First-principles data

Within DFT-PBEsol, K2CeCuAgS4 in Cm (remark: doubtful) is found to have a harmonic average of the effective mass of holes over crystal directions of 1.096 m_e.
Within DFT-HSE06, a Cs2Cd2SPo2(010) slab in C2/m (9.4 Å thick) is found to have an ionization energy of 5.01 eV.